Computed values

[DFT (r2SCAN)] Y4SbTe4 (space group I4/m): bulk modulus = 46 GPa